Simulation summary

compound; system; functional; E_strained − E_unstrained [meV atom⁻¹]; average in-plane stress (σxx + σyy)/2 (tensile > 0) [GPa]
L12 Pt3Sn; (110) plane strained biaxially by -2.25%; PET-OMAD-S (machine-learned potential); 12.89; -5.326